Q: What does PBE+U give for hexagonal Eu3ZrBi3Sb2 (#193)?
A: The volume is 31 Å³/atom.

Task: estimate the MEAM (force field) result for tetragonal PtCu (#123) (at p = 3 GPa) (remark: without LO-TO splitting).
Answer: highest zone-center phonon frequency 196 cm-1

Task: estimate the GGA-PBE result for hexagonal Ti6AlSb (#187) (at p = 7.5 GPa).
Answer: density of states within about 0.2 eV of the Fermi level 1.003 states/eV per atom

Q: What does SevenNet-l3i5 (machine-learned potential) give for rock salt HgO (remark: doubtful: it includes the strain energy of another functional's geometry)?
A: The formation energy is -0.1 eV/atom.
In the lab, HgO (yellow, orthorhombic, Pnma) shows a formation enthalpy of -90.83 kJ/mol (298 K).